MgF₂ (110) surface, top Mg atom (originally bonded to 5 F) carrying 1 THF, 1.58 nm² supercell
functional: r2SCAN+rVV10
Bader charge of the Mg atom: 1.79 e
total Bader charge of the ligands: 0.02 e
outward displacement of the Mg atom: 0.17 Å
length of the Mg atom's shortest bond to the surface: 1.99 Å
number of the Mg atom's remaining bonds to the surface: 5